DFT results

With HSE06 with spin–orbit coupling, we obtain for Au<sub>2</sub>P<sub>3</sub> (C2/m, monoclinic) a number density of carriers of each sign without doping at 300 K of 8.8e+18 per cm³, a number density of carriers of each sign without doping at 600 K of 1.6e+19 per cm³ and a number density of carriers of each sign without doping at 900 K of 2.8e+19 per cm³.
With r2SCAN+U, we obtain for BaNiF4 (Cmc21) a root-mean-square displacement of barium atoms along a at 298 K of 0.080 Å, a b-axis RMS displacement of Ba at 298 K of 0.137 Å, an rms thermal displacement of Ba atoms parallel to c at 298 K of 0.112 Å, a root-mean-square displacement of nickel atoms along a at 298 K of 0.081 Å, a b-axis RMS displacement of Ni at 298 K of 0.085 Å and an rms thermal displacement of Ni atoms parallel to c at 298 K of 0.081 Å.
With HSE06 with spin–orbit coupling, we obtain for valence-band holes in beta-YSF a thermoelectric power (TEP) at 600 K with doping of 1e+18 per cubic centimetre of 629 uV/K, a thermoelectric power (TEP) at 600 K with doping of 1e+19 per cubic centimetre of 432 uV/K, a thermoelectric power (TEP) at 600 K with doping of 1e+20 per cubic centimetre of 246 uV/K and a thermoelectric power (TEP) at 600 K with doping of 1e+21 per cubic centimetre of 84 uV/K.
Calculations on SrTiTeO<sub>6</sub> (P312, trigonal) (at 300 K) with r²SCAN yield an intragrain lattice thermal conductivity along a for a grain size of 100 nm of 5.0 W m-1 K-1, a single-grain lattice thermal conductivity κ<sub>l</sub> (b axis, 100 nm grain) of 5.0 W m-1 K-1 and a lattice contribution to the thermal conductivity along c within one grain of size 100 nm of 2.7 W m-1 K-1.